Computed values

Formula, Symmetry, Functional, Result, expt.
Ca3K2O10Si3, P-1, DFT-r2SCAN, "electronic permittivity 2.76; lowest optical vibration at Γ 51 cm⁻¹; highest vibration at Γ, with the longitudinal shift 1114 cm⁻¹; mean frequency of the polar vibrations 191 cm⁻¹", -
AsCs14F39Zr7, P3, DFT-r2SCAN, "electronic permittivity 2.55; lowest optical vibration 23 cm⁻¹; highest vibration at Γ, with the longitudinal shift 567 cm⁻¹; largest principal Born charge of Zr 11.30 e; largest principal refractive index 1.71", -
K3O8V, I-42m, DFT-r2SCAN, "electronic permittivity 2.80; lowest optical vibration at Γ 52 cm⁻¹; highest vibration at Γ, with the longitudinal shift 965 cm⁻¹; mean frequency of the polar vibrations 69 cm⁻¹", -
GeLi2O3, Cmc21, DFT-r2SCAN, "electronic permittivity 2.86; lowest optical vibration 155 cm⁻¹; highest vibration at Γ, with the longitudinal shift 903 cm⁻¹; polar coupling factor 1/ε∞ − 1/ε0 0.194", -
B2Be2O7Th, Pmn21, DFT-PBEsol, "electronic permittivity 4.13; lowest optical vibration at Γ 66 cm⁻¹; highest vibration at Γ, with the longitudinal shift 1182 cm⁻¹; mean frequency of the polar vibrations 117 cm⁻¹", -
CH2N2, Fdd2, DFT-r2SCAN, "electronic permittivity 3.93; lowest optical vibration at Γ 369 cm⁻¹; highest vibration at Γ, with the longitudinal shift 3466 cm⁻¹; mean frequency of the polar vibrations 565 cm⁻¹", -
AgCa2Se4Y, Cmmm, DFT-r2SCAN, electronic permittivity 6.33, -
Ba2CdCl6, P-62m, DFT-r2SCAN, electronic permittivity 3.53, -
CsLuO2, I-42d, DFT-r2SCAN, "electronic permittivity 3.17; lowest optical vibration at Γ 51 cm⁻¹; highest vibration at Γ, with the longitudinal shift 712 cm⁻¹", -
ordered Zr0.5Ti0.5O2, Cmm2, DFT-r2SCAN, "electronic permittivity 5.30; lowest optical vibration at Γ 125 cm⁻¹; highest vibration at Γ, with the longitudinal shift 831 cm⁻¹", -
C2K2N7Na3, P1, DFT-r2SCAN, "electronic permittivity 2.65; lowest optical vibration 64 cm⁻¹; highest vibration at Γ, with the longitudinal shift 2204 cm⁻¹; frequency of Na in step with its own copies 169 cm⁻¹", -
ClTe, R-3m, DFT-r2SCAN, electronic permittivity 11.86, -
kyawthuite (BiO4Sb), -, DFT-r2SCAN, "electronic permittivity 4.95; lowest optical vibration at Γ 59 cm⁻¹; highest vibration at Γ, with the longitudinal shift 774 cm⁻¹", -
RuSSe, P213, DFT-r2SCAN, "electronic permittivity 15.52; lowest optical vibration at Γ 154 cm⁻¹; highest vibration at Γ, with the longitudinal shift 382 cm⁻¹; polar coupling factor 1/ε∞ − 1/ε0 0.0127", -
Na4GeO4, P-1, DFT-r2SCAN, "electronic permittivity 2.56; lowest optical vibration 94 cm⁻¹; highest vibration at Γ, with the longitudinal shift 788 cm⁻¹; polar coupling factor 1/ε∞ − 1/ε0 0.232", -
CuS3ScSr, Cmcm, DFT-r2SCAN, "electronic permittivity 6.83; lowest optical vibration 69 cm⁻¹; highest vibration at Γ, with the longitudinal shift 345 cm⁻¹", -
anti-K2NiF4-type As2Ba4O, -, DFT-r2SCAN, electronic permittivity 7.67, -
Ba2H3NO6, P-62m, DFT-r2SCAN, electronic permittivity 2.78, -
BiCa2LuO6, R-3, DFT-r2SCAN, electronic permittivity 4.29, -
Na2LiGaF6, R3, DFT-r2SCAN, "electronic permittivity 1.99; lowest optical vibration at Γ 52 cm⁻¹; highest vibration at Γ, with the longitudinal shift 582 cm⁻¹; mean frequency of the polar vibrations 72 cm⁻¹", -
GaK3O3, C2/m, DFT-r2SCAN, "electronic permittivity 2.76; lowest optical vibration 65 cm⁻¹; highest vibration at Γ, with the longitudinal shift 671 cm⁻¹; frequency of K in step with its own copies 145 cm⁻¹", -
BaTeO3, R3m, DFT-r2SCAN, "electronic permittivity 4.75; lowest optical vibration at Γ -24 cm⁻¹; highest vibration at Γ, with the longitudinal shift 695 cm⁻¹", -
α-GeTe, R3m, DFT-r2SCAN, electronic permittivity 37.41, electronic permittivity 36 (295 K)
Al2MgSe4, R-3m, DFT-r2SCAN, electronic permittivity 5.28, -